formula  space group  method  result
LiY2CCl2  P-3m1  r²SCAN, for its lowest face  surface energy γ 0.40 J/m^2; electron work function 1.76 eV
Ge-doped Si(001) with +1% applied strain in As ambient (Δμ_As = −0.05 eV)  -  Ours   (r²SCAN)  γ 0.491 J/m^2; clearing chemical potential -0.949 eV; avg. surface stress 1.96 N/m; distance in μ from phase coexistence 0.90 eV; energy change on segregation -0.0291 eV
Bi-doped Si(001) with −2% applied strain in Sb ambient (Δμ_Sb = −0.29 eV)  -  Ours   (LDA)  γ 0.775 J/m^2; clearing chemical potential -0.862 eV; distance in μ from phase coexistence 0.57 eV
Hf2Br6Cl  P-1  vdW-DF-cx, for its lowest face  surface energy γ 0.11 J/m^2; ionisation energy (IE) for this crystal face 4.64 eV
Bi-doped Ge(001) with +2% applied strain in As ambient (Δμ_As = −0.42 eV)  -  VASP (PBE)  γ 0.754 J/m^2; clearing chemical potential -0.479 eV; distance in μ from phase coexistence 0.059 eV; energy change on segregation -1.48 eV
rock-salt cerium nitride  -  r²SCAN, for its lowest face  surface energy γ 0.90 J/m^2; electron work function 1.47 eV
ordered YOI0.5Cl0.5  P4mm  r²SCAN+rVV10, for its lowest face  surface energy γ 0.16 J/m^2
SrNbN2  R-3m  r²SCAN, for its lowest face  surface energy γ 0.62 J/m^2; electron work function 1.66 eV